Simulation summary

Zr₉Sn₄N₆ (space group R3̄m, No. 166)
functional: DFT-r2SCAN
modulus of rigidity: 94 GPa
Young's modulus: 237 GPa

HfTa3Co2 (space group Fmm2), (110) surface, no spin
functional: DFT-r2SCAN
work function: 4.23 eV

SnTe₃ (space group P2₁, No. 4)
functional: DFT-r2SCAN
V/N: 33.3 Å^3/atom

CsYSe₂ (space group R3̄m, No. 166)
functional: r2SCAN+rVV10
E_form: -2.04 eV per atom

Sn₃Ge₃N₈ (space group R3̄m, No. 166)
functional: DFT-r2SCAN
modulus of rigidity: 141 GPa
Young's modulus: 346 GPa

Na₂Zn₂Al₇P₉ (space group P3m1, No. 156)
functional: DFT-HSE06
calculated electronic band gap: 1.26 eV

SrIrZn (space group Cmcm, No. 63), (112)-oriented surface
functional: DFT-r2SCAN
surface energy per unit area: 0.85 J/m2

NaAgScInO₄ (space group P2₁/m, No. 11)
functional: DFT-r2SCAN
B0: 116 GPa

LiBa₆CaLa₆NiW₆O₃₆ (space group P1, No. 1)
functional: r2SCAN+U+rVV10
remark: the magnetic order is undecided
magnetic moment: 0.02 μ_B/atom

Rb₂ThO₃ (space group Immm, No. 71)
functional: r2SCAN+rVV10
density: 6.36 g/cm^3
decomposition energy ΔEd (compound minus competing phases): 180 meV atom⁻¹
cohesive energy: 5.35 eV per atom
experimental value: Rb2ThO3 (rhombohedral): density 6.24 g/cm³ (X-ray density, X-ray diffraction)

2H-AuAlO₂ (space group P6₃/mmc, No. 194)
functional: DFT-r2SCAN
E_form: -2.08 eV per atom

MnFe₃N₄ (space group P4̄m2, No. 115)
functional: DFT-r2SCAN
decomposition energy ΔEd (compound minus competing phases): 30 meV atom⁻¹
electronic density of states at the Fermi level N(EF): 0.20 per eV per atom

Lu₄Hf₂Ta₄SiC₈ (space group P2/m, No. 10)
functional: DFT-r2SCAN
magnetic moment: 0.00 μ_B/atom

BaZnS₂ (space group P3₁21, No. 152), (101̄0)-oriented surface
functional: DFT-r2SCAN
surface energy per unit area: 0.58 J/m2

AgBi3 (space group Imm2), (010) surface
functional: r2SCAN+rVV10
work function: 4.08 eV

NaTcO3 (space group Pn-3)
functional: DFT-r2SCAN
maximum local magnetic moment: 0.57 μ_B
spontaneous magnetization: 0.00 T
magnitude of the spin polarization at the Fermi level: 0.00 %
energy advantage of parallel spin alignment over the best alternative arrangement: -23 meV per magnetic atom